| crystal | case | functional | remark | energy relative to AbbA BccB stacking [meV per unit cell] | interlayer spacing between the facing atomic planes [Å] | electrostatic potential step (vacuum above minus below) [mV] |
|---|---|---|---|---|---|---|
| bilayer of GaSe-type Ga2SSe (S-Ga-Ga-Se from the bottom) on GaSe with its upper layer shifted 5/12 of the cell's long diagonal from AbbA AbbA stacking | sites lettered from the bottom, anions in capitals, strained to a common lattice, AbbA BccB is at 1/3 | r2SCAN+rVV10 | not checked against measurements | 8.39 | 3.293 | 204.6 |